Relaxed structures from a DFT study of Li on Ga's site next to Zn on Ga's site in Ga2O3 (C2/m); on the Ga site with 4 O at a mean 1.84 Å and the Ga site with 4 O at a mean 1.84 Å

They can include metastable forms, forms that only their symmetry keeps from distorting, and reference structures, such as a clean host or a free molecule. Many lattices were held, and may come from another functional. Learned potentials proposed many of the starting structures, and made any amorphous part.

A supercell with the defect (66 Ga, 1 Li, 102 O and 1 Zn atoms, net moment 1 μB), relaxed in HSE06:
170
Lattice="-3.3507 -4.5598 -11.2842 -1.3888 -12.1593 5.641 -10.8679 6.0797 -5.6454" pbc="T T T"
Ga -13.534 1.514 -15.252
O -13.043 -4.567 -13.508
O -13.054 -1.523 -13.494
O -13.076 1.512 -13.483
Ga -10.18 -3.038 -12.948
Ga -10.167 -0.005 -12.944
O -9.183 -4.553 -12.661
O -9.179 -1.522 -12.659
Ga -13.385 -6.093 -12.354
Ga -13.37 -3.058 -12.332
Ga -13.39 -0.009 -12.323
O -11.522 -6.091 -11.693
O -5.388 -4.564 -11.649
O -11.506 -3.035 -11.64
O -11.507 0.002 -11.646
O -13.573 -7.616 -10.935
O -7.448 -6.081 -10.919
O -13.558 -4.561 -10.939
O -7.435 -3.039 -10.923
O -13.553 -1.522 -10.917
Ga -11.68 -10.611 -10.217
Ga -11.699 -7.541 -10.189
Ga -5.56 -6.085 -10.242
Ga -11.694 -4.613 -10.176
Ga -5.554 -3.045 -10.239
Ga -11.668 -1.536 -10.235
Ga -11.681 1.52 -10.239
O -9.773 -7.604 -9.913
O -3.648 -6.085 -9.912
O -9.766 -4.551 -9.905
O -9.759 -1.529 -9.916
O -9.75 1.508 -9.937
Ga -8.79 -9.11 -9.628
Ga -8.81 -6.081 -9.632
Ga -8.772 -3.047 -9.624
Ga -8.772 -0.019 -9.631
O -12.022 -12.143 -9.073
O -5.895 -7.608 -9.079
O -11.981 -6.083 -9.076
O -5.908 -4.572 -9.082
O -11.997 -3.05 -9.057
O -5.897 -1.521 -9.086
O -12.003 0.003 -9.081
O -11.89 3.098 -9.112
O -11.963 -9.077 -9.015
O -8.325 -12.151 -7.854
O -8.33 0.004 -7.856
O -8.437 -9.069 -7.823
O -8.413 -6.1 -7.846
O -8.351 -3.064 -7.84
Ga -5.406 -10.652 -7.312
Ga -5.372 -7.617 -7.323
Ga -5.433 -4.572 -7.314
Ga -11.59 -3.047 -7.28
Ga -5.438 -1.511 -7.31
Ga -11.563 -0.005 -7.302
Ga -11.555 3.05 -7.306
Ga -11.629 -9.15 -7.243
Li -11.704 -6.063 -7.25
O -4.43 -12.172 -7.028
O -10.582 -10.635 -6.99
O -4.407 -9.14 -7.032
O -4.428 -6.08 -7.02
O -4.474 -3.045 -7.026
O -10.58 -1.526 -7.012
O -10.581 1.521 -7.024
O -10.566 4.559 -7.008
O -10.596 -4.55 -6.792
Ga -8.657 -13.679 -6.696
Ga -8.652 -10.641 -6.693
Ga -8.626 -4.579 -6.651
Ga -2.591 -3.053 -6.693
Ga -8.666 -1.524 -6.693
Ga -8.674 1.528 -6.703
Ga -8.54 -7.576 -6.625
O -10.684 -7.683 -6.353
O -6.771 -13.68 -6.018
O -6.753 -10.653 -6.027
O -12.984 -9.15 -6.012
O -6.693 -7.639 -6.017
O -6.746 -4.545 -6.008
O -6.778 -1.501 -6.018
O -6.792 1.541 -6.03
O -13.037 -6.103 -5.947
O -8.819 -12.159 -5.285
O -8.735 -9.158 -5.271
O -8.698 -6.097 -5.331
O -2.709 -4.572 -5.256
O -8.798 -3.017 -5.271
O -2.797 -1.574 -5.268
O -8.835 0.013 -5.291
O -8.833 3.049 -5.297
O -11.012 -7.697 -4.926
Ga -13.214 -7.559 -4.682
Ga -6.927 -12.165 -4.607
Ga -6.875 -9.136 -4.588
Ga -6.911 -6.072 -4.566
O -11.135 -4.497 -4.578
Ga -6.945 -3.034 -4.587
Ga -6.959 0.015 -4.605
Ga -6.948 3.058 -4.599
O -5.04 -15.209 -4.277
O -5.02 -12.164 -4.282
O -4.991 -9.127 -4.279
O -5.018 -6.083 -4.268
O -5.055 -3.052 -4.256
O -11.163 -1.499 -4.286
O -5.058 0.021 -4.267
O -11.157 1.529 -4.28
Ga -4.041 -13.69 -3.994
Ga -4.014 -10.655 -3.991
Ga -10.081 -9.19 -4.033
Ga -4.024 -7.599 -3.978
Zn -10.073 -6.018 -4.003
Ga -4.049 -4.558 -3.97
Ga -10.174 -3.019 -4.017
Ga -4.11 -1.514 -3.967
Ga -10.17 0.012 -3.988
Ga -10.164 3.043 -3.983
O -7.264 -10.647 -3.439
O -7.252 -7.611 -3.44
O -7.282 -4.557 -3.421
O -7.274 -1.506 -3.445
O -7.293 1.536 -3.441
O -9.771 -9.08 -2.258
O -3.627 -13.704 -2.213
O -3.609 -10.619 -2.214
O -3.595 -7.584 -2.203
O -9.754 -6.087 -2.165
O -3.571 -4.547 -2.203
O -9.737 -3.065 -2.244
O -3.585 -1.514 -2.212
O -3.577 1.521 -2.211
Ga -6.815 -10.638 -1.662
Ga -6.831 -7.585 -1.659
Ga -6.824 -1.512 -1.671
Ga -6.84 -4.547 -1.641
O -5.833 -12.157 -1.371
O -5.851 -9.107 -1.37
O -5.842 -6.065 -1.368
O -11.96 -4.554 -1.382
O -5.835 -3.033 -1.375
Ga -3.91 -12.152 -1.093
Ga -3.95 -9.11 -1.048
Ga -10.05 -7.573 -1.037
Ga -3.93 -6.071 -1.045
Ga -10.048 -4.566 -1.043
Ga -3.931 -3.031 -1.044
Ga -3.925 0.004 -1.049
O -2.08 -9.088 -0.383
O -8.169 -7.598 -0.361
O -2.039 -6.07 -0.364
O -2.038 -3.034 -0.374
O -8.168 -4.558 -0.334
O -4.133 -10.594 0.369
O -4.1 -7.579 0.368
O -10.21 -6.066 0.412
O -4.091 -4.554 0.369
Ga -2.228 -10.676 0.976
Ga -2.21 -7.608 1.044
Ga -2.2 -4.565 1.04
O -6.437 -9.103 1.381
O -6.421 -6.072 1.381
Ga -5.451 -10.623 1.662
Ga -5.438 -7.592 1.657
O -2.422 -12.182 2.216
O -2.503 -9.149 2.184
O -2.55 -6.079 2.207
Ga -2.065 -12.158 4.002
Ga -2.08 -9.124 3.965
